Within r2SCAN+rVV10, KAlAs2 (space group Fmmm) is found to have a volume of 27 Å³ per atom.